First-principles data

r²SCAN run on NiPdGe (space group P-62m) finished: resistivity times mean free path along worst axis = 19.4 ×10⁻¹⁶ Ω m²
r²SCAN run on hexagonal InAuTm (space group P-62m) finished: resistivity times mean free path along worst axis = 70.9 ×10⁻¹⁶ Ω m²
r2SCAN+rVV10 run on tetragonal LaI2 (lanthanum diiodide) (space group I4/mmm) finished: resistivity times mean free path along worst axis = 495 ×10⁻¹⁶ Ω m²
r2SCAN+rVV10 run on monoclinic In2ScTmTe4 (space group P2/m) finished: resistivity times mean free path along worst axis = 478 ×10⁻¹⁶ Ω m²
r²SCAN run on Sc2MgZn8 (space group Immm) finished: resistivity times mean free path along worst axis = 24.7 ×10⁻¹⁶ Ω m²
r²SCAN run on trigonal Zn2AuSc3 (space group P-3m1) finished: resistivity times mean free path along worst axis = 16.2 ×10⁻¹⁶ Ω m²
r²SCAN run on monoclinic AgPd3Sr6 (space group P2_1/m) finished: resistivity times mean free path along worst axis = 72.7 ×10⁻¹⁶ Ω m²
r²SCAN run on orthorhombic Al4IrLa (space group Cmcm) finished: resistivity times mean free path along worst axis = 47.8 ×10⁻¹⁶ Ω m²
r²SCAN run on orthorhombic Zn8Pt3Ba3 (space group Immm) finished: resistivity times mean free path along worst axis = 30.2 ×10⁻¹⁶ Ω m²
r²SCAN run on PuAgCd (space group P-6m2) finished: resistivity times mean free path along worst axis = 22.9 ×10⁻¹⁶ Ω m²
r²SCAN run on TbSnGe (space group Cmcm) finished: resistivity times mean free path along worst axis = 31.3 ×10⁻¹⁶ Ω m²
r²SCAN run on tetragonal Al2Ga8Zn (space group P4/mmm) finished: resistivity times mean free path along worst axis = 9.74 ×10⁻¹⁶ Ω m²
r²SCAN run on hexagonal NbP (niobium phosphide) (space group P-6m2) finished: resistivity times mean free path along worst axis = 54.2 ×10⁻¹⁶ Ω m²
r²SCAN run on monoclinic AuPtBa2 (space group P2_1/m) finished: resistivity times mean free path along worst axis = 26.3 ×10⁻¹⁶ Ω m²
r2SCAN+rVV10 run on MgSb3 (space group Pmm2) finished: resistivity times mean free path along worst axis = 57.7 ×10⁻¹⁶ Ω m²
r²SCAN run on orthorhombic Zn6Ni6Y (space group Immm) finished: resistivity times mean free path along worst axis = 23.8 ×10⁻¹⁶ Ω m²
r²SCAN run on Sc3Mn2Si3 (space group Cmcm) finished: resistivity times mean free path along worst axis = 41.4 ×10⁻¹⁶ Ω m²
r2SCAN+rVV10 run on tetragonal La5CaSe8 (space group I-4) finished: resistivity times mean free path along worst axis = 47.6 ×10⁻¹⁶ Ω m²
r²SCAN run on tetragonal Sn6Co4Hf (space group I-42m) finished: resistivity times mean free path along worst axis = 24.9 ×10⁻¹⁶ Ω m², spin polarisation of current = 4 %
r²SCAN run on tetragonal CoFe4V (space group P4/mmm) finished: resistivity times mean free path along worst axis = 12.8 ×10⁻¹⁶ Ω m², spin polarisation of current = 38 %
r²SCAN run on trigonal Sn2Pd4Ca3P2 (space group P-3m1) finished: resistivity times mean free path along worst axis = 410 ×10⁻¹⁶ Ω m²
r²SCAN run on orthorhombic IrNi5 (space group Cmmm) finished: resistivity times mean free path along worst axis = 9.05 ×10⁻¹⁶ Ω m², spin polarisation of current = 25 %
r2SCAN+rVV10 run on orthorhombic Ge4SbTe5 (GST-415) (space group Immm) finished: resistivity times mean free path along worst axis = 22.2 ×10⁻¹⁶ Ω m²
r²SCAN run on Mn4Cr3Se8 (space group R-3m) finished: resistivity times mean free path along worst axis = 43.9 ×10⁻¹⁶ Ω m², spin polarisation of current = 85 %
r²SCAN run on rhombohedral AgLaO3 (space group R-3c) finished: resistivity times mean free path along worst axis = 49.7 ×10⁻¹⁶ Ω m²
r²SCAN run on monoclinic Ti2Sc2C3 (space group C2/m) finished: resistivity times mean free path along worst axis = 38.5 ×10⁻¹⁶ Ω m², spin polarisation of current = -17 %
r²SCAN run on orthorhombic Pd3LaP (space group Aea2) finished: resistivity times mean free path along worst axis = 63.3 ×10⁻¹⁶ Ω m²
r²SCAN run on ScMn4Si2 (space group Cmmm) finished: resistivity times mean free path along worst axis = 161 ×10⁻¹⁶ Ω m²
r²SCAN run on hexagonal InTi2C (space group P6_3/mmc) finished: resistivity times mean free path along worst axis = 85.2 ×10⁻¹⁶ Ω m²
r²SCAN run on Zr2NiGa8 (space group P4/mmm) finished: resistivity times mean free path along worst axis = 27.9 ×10⁻¹⁶ Ω m²
r²SCAN run on monoclinic In2Cu4La3 (space group C2/m) finished: resistivity times mean free path along worst axis = 30.2 ×10⁻¹⁶ Ω m²
r²SCAN run on monoclinic Zn2Cu3La2 (space group C2/m) finished: resistivity times mean free path along worst axis = 23.5 ×10⁻¹⁶ Ω m²